DFT results

| compound | case | theory | remark | log10 of the reaction probability per collision (250 °C) |
|---|---|---|---|---|
| bare TiN(100) surface | reaction [C4H3S]* + Mo(CO)6 → [C4H3S]Mo(CO)5* + CO at a full inhibitor layer of thiophene (bound by thiophene → C4H3S* + ½ H2; 3.9 per nm²), lateral cell area 1.78 nm², under 10 Pa of gas | transition-state theory on r²SCAN+rVV10 | not checked against measurements; with estimated vibrations | -12.1 |